Computed values

- Cl-covered Ge(001)-2×1, reaction SiH2Cl2(g) + Cl* → H* + SiHCl3(g) (exchange with a surface group; the two bonds swap partners) at a surface Sn atom next to Ge, 2.56 nm² cell: ωB97M-V//r2SCAN+rVV10 (remark: not checked against measurements) pre-reaction adsorption energy, negative when bound -0.33 eV, E_rxn (separated products vs. separated reactants) -0.20 eV, energy change from separated reactants to products still adsorbed on the surface -0.57 eV, desorption energy E_des (gaseous product) 0.37 eV
- clean GaN(10-10) surface, reaction PH3(g) → PH2* + H* (dissociative adsorption; PH2 goes to the Ga atom and H to the N atom) at two bonded surface atoms (bare Ga and bare N), 1.32 nm² cell: rev-vdW-DF2//r2SCAN+rVV10 (remark: not checked against measurements) pre-reaction adsorption energy, negative when bound -0.92 eV, overall reaction energy, from the separated reactants to the product -2.19 eV